Simulation summary

Formula & Space group & System & Functional & Remark & Result \\
\hline
In(NMe2)3 adsorbed on hydroxylated β-Ga2O3(010), with 5.8 terminal OH and 5.8 bridging OH per nm² & - & non-dissociative adsorption, θ = 0.73 nm⁻² & r2SCAN+rVV10 & not checked against measurements; counts from the monomer, though the vapour can be largely dimers; at best metastable, as a reacted form is lower in r2SCAN+rVV10; a bond of the surface opens & adsorption energy, defined as E(adsorbate/surface) − E(surface) − E(free adsorbate) -2.71 eV \\
Ag$_{2}$Ge$_{2}$Sr & I4/mmm & r2SCAN-relaxed structure & r2SCAN + spin-orbit coupling + Boltzmann transport with a constant mean free path & not checked against measurements & transverse orbital magnetoresistance Δρ/ρ at Bλ = 100 T nm (averaged over three axes) 0.69 %; transverse orbital magnetoresistance Δρ/ρ at Bλ = 1000 T nm (averaged over three axes) 23 %; longitudinal orbital MR (three-axis average, field × mean free path = 100 T nm) 0.27 %; longitudinal orbital MR (three-axis average, field × mean free path = 1000 T nm) 11 % \\
free-standing HfO$_{2}$ slab (parent phase: monoclinic P21/c, orientation: ($\bar{1}$11), cation layers: 6) & - & clean surfaces, 2 Lu substituting for Hf and 1 O vacancy per 44 Å² cell, dopants in the subsurface (second) cation layer & PBEsol on r2SCAN+rVV10 geometries & the same calculation in r2SCAN+rVV10 missed its lab check & segregation energy from the film's middle (negative if favorable) -0.165 eV per Lu \\
CuAl$_{2}$ (copper dialuminide) & I4/mcm & V_Cu–Br complex, Br surrounded by 6 Al and 2 Cu, one Al transferred from the Al to the Cu sublattice, including the cost of creating the vacancy, relative to Br in gas-phase Br$_{2}$ and pure elemental Cu & RPBE on rescaled r2SCAN geometries & not checked against measurements & dissolution energy neglecting zero-point vibrations 2.41 eV; impurity solution energy after r2SCAN zero-point correction 2.43 eV \\
non-crystalline In–Ga–Zn oxide with [In]:[Ga]:[Zn] = 1:3:2 & - & 13 non-hydroxyl O atoms (those within 4 Å of the defect) at interstitial H (charge -1; as a hydroxyl; nearest metals Zn at 2.2 Å, Ga at 2.5 Å, Ga at 2.7 Å, In at 2.8 Å and Ga at 3.0 Å) & r2SCAN & not checked against measurements; a learned potential made the glass; it may ionize in a larger cell; metals trap two of the electrons, and in HSE06 such forms are almost never as stable as charge +1; includes a lasting rearrangement of the glass; without the cell's charged background, about 0.2 eV higher per unit of positive charge & average initial-state O 1s BE shift vs. the same atoms in the defect-free cell -0.09 eV \\
TiN(100) (clean surface) & - & reaction Ru(tmm)(CO)3 → Ru(tmm)(CO)2* + CO* (Ru(tmm)(CO)3 = tricarbonyl(trimethylenemethane)ruthenium) at a full inhibitor layer of methanethiol (bound by MeSH → CH3S* + ½ H2; 6.2 per nm²), less one molecule per cell,, supercell area 1.78 nm², p$_{gas}$ = 10 Pa & transition-state theory on r2SCAN+rVV10 & not checked against measurements; an unconfirmed saddle; other bonds change too; with estimated vibrations & log10 of the net turnover frequency in s⁻¹ at 150 °C, neglecting competing reactions -27.5; log10 of the net turnover frequency in s⁻¹ at 250 °C, neglecting competing reactions -22.7; log10 of the net turnover frequency in s⁻¹ at 350 °C, neglecting competing reactions -19.8 \\
unsupported 6-cation-layer (001) slab cleaved from ferroelectric o-ZrO$_{2}$ (Pca21) & - & c-axis polarization, 27 Å² cell, 1 H$_{2}$O added to each surface, 1 H⁺ relocated from the positively poled to the negatively poled surface & r2SCAN+rVV10 & not checked against measurements & average bond length d$_{avg}$ of O coordinated to 3 metal atoms at the surface with negative polarization charge 2.12 Å; average partial charge (Bader) of O with cation coordination number 3 at the negative polar surface -1.33 e; ⟨d(M–OH)⟩ for OH bound to 1 cation on the P− face 2.05 Å; mean Bader charge on OH bonded to 1 cation at the negative polar face -0.69 e; ⟨d(M–OH)⟩ for μ_2-OH on the P− face 2.19 Å; mean Bader charge on OH bonded to 2 cations at the negative polar face -0.68 e \\
clean Mo(110) & - & P atom (bonded to 4 Mo of the surface) of reacted PCl3 (split into P (on Mo) and 3 × Cl (on Mo)), coverage 0.89 × 10¹⁴ cm⁻² & r2SCAN ΔSCF on r2SCAN+rVV10 geometries & its lab check passed, but had no case like this; other products may be lower & P 2p3/2 core-level binding energy relative to E$_{F}$ (calibrated against one experimental peak) 127.94 eV \\
vapor-phase conversion of Si(OCH$_{3}$)$_{4}$ and AlH$_{3}$ into SiH(OCH$_{3}$)$_{3}$ and AlH$_{2}$(CH$_{3}$O) by exchange of ligands & - & - & ωB97M-V//ωB97X-D3(BJ) & not checked against measurements & enthalpy of reaction at 298 K -14.4 kJ/mol; reaction Gibbs energy Δ$_{r}$G at 100 °C and 1 bar -30.4 kJ/mol; reaction Gibbs energy Δ$_{r}$G at 200 °C and 1 bar -35.1 kJ/mol; reaction Gibbs energy Δ$_{r}$G at 300 °C and 1 bar -39.8 kJ/mol; reaction Gibbs energy Δ$_{r}$G at 400 °C and 1 bar -44.6 kJ/mol \\
T-phase (P4mm) bulk BaTiO$_{3}$ & - & at -1% biaxial strain in its (001) plane & HSE06 on r2SCAN+rVV10 geometries & not checked against measurements & calculated band-gap energy 3.4 eV \\
non-crystalline In–Ga–Zn oxide with [In]:[Ga]:[Zn] = 4:1:1 & - & O atom (bonded to 3 In; 3.74 Å from the defect) at interstitial H (charge -1; as a hydroxyl; nearest metals Ga at 2.5 Å, In at 2.6 Å, In at 2.7 Å, Ga at 2.8 Å and In at 3.1 Å) & LAK on r2SCAN geometries & such values missed their lab check; a learned potential made the glass; metals trap two of the electrons, and in HSE06 such forms are almost never as stable as charge +1; includes a lasting rearrangement of the glass & ¹⁷O quadrupolar coupling constant C_Q 5.76 MHz \\
α-cristobalite SiO$_{2}$(101) with a surface F concentration of 4.9 × 10¹⁴ atoms/cm² & - & etch step (*O)2SiF2 + HF(g) → (*O)SiF3 + *OH (HF breaking the Si-O back bond; once the site has reacted with 1 HF), 1.63 nm² supercell & transition-state theory on HSE06-D3(BJ)//r2SCAN+rVV10 & r2SCAN+rVV10 missed its lab check on barriers & common logarithm of the rate in s⁻¹ per empty site for crossing the barrier from the gas at 1 Torr and 25 °C -14.0; common logarithm of the rate in s⁻¹ per empty site for crossing the barrier from the gas at 1 Torr and 250 °C -7.0; common logarithm of the rate in s⁻¹ per empty site for crossing the barrier from the gas at 1 Torr and 600 °C -3.3; decadic logarithm of the barrier-crossing rate constant in s⁻¹ from the adsorbed state at 25 °C -6.9 \\
amorphous In-Ga-Zn oxide (In:Ga:Zn = 2:1:2) & - & O atom (bonded to 1 In and 3 Zn; 2.50 Å from the defect) at an O vacancy (charge +2; the missing O was bonded to 2 In and 1 Zn; nearest metals In at 2.1 Å, In at 2.4 Å, Zn at 2.7 Å, Ga at 3.1 Å and Zn at 3.4 Å) & HSE06 on r2SCAN geometries & such values missed their lab check; a learned potential made the glass & ¹⁷O quadrupolar coupling constant C_Q 3.17 MHz \\
hexagonal germanium dioxide & - & Y replacing Ge (Y$_{\mathrm{Ge}}$) & r2SCAN with HSE06 band edges + a polaron self-interaction correction & less sure for a partly filled d or f shell; the host's gap may be too narrow; the carriers probably lie mostly on the host's atoms; this method missed its lab check & (0/-) acceptor level above the valence band 2.45 eV; (0/-) acceptor level below the conduction band 3.04 eV \\
the reaction Si3H8* → SiH3SiH2SiH2* + H* on Ni/Si-terminated NiSi(111) & - & - & optB88-vdW//rev-vdW-DF2 & not checked against measurements & ΔE$_{r}$ (each adsorbed species calculated separately) -1.14 eV \\
GaAl7N8 & Cm & Y on Al's site, an ordered alloy, on the 2a site with 4 N neighbours at a mean 1.90 Å & DD-RSH-CAM & - & photoluminescence linewidth at room temperature for recombination of a conduction-band electron with the defect in charge state +1 0.57 eV \\